First-principles data

ordered In₀.₅Al₀.₅Sb in Cm | AM05 | average DOS within approximately ±0.2 eV of the Fermi level 0.407 states/eV per atom
La₂CoO₄ in I4/mmm | GGA-PBE (remark: doubtful: it includes the strain energy of another functional's geometry) | formation energy per atom -2.63 eV per atom
NbSi₇C₈ in P3m1 | PET-OMAD-S (machine-learned potential) | formation energy per atom -0.17 eV per atom
AuNiB in Pmn21 | SevenNet-l3i5 (machine-learned potential) (remark: doubtful: it relaxed to a cell whose proportions differ from the given one's by over 8%; without LO-TO splitting) | ω_max(Γ) 596 1/cm